crystal & space group & theory & remark & ΔE_mix vs. Cm In₅GaSe₆ and Cm Al₅GaSe₆ [meV/atom] \\
\hline
Al₄InGaSe₆ & Cm, monoclinic & DFT (LDA) & doubtful: it includes the strain energy of another functional's geometry & -3.307 \\
Al₃In₂GaSe₆ & Cm, monoclinic & DFT (LDA) & doubtful: it includes the strain energy of another functional's geometry & -10.05 \\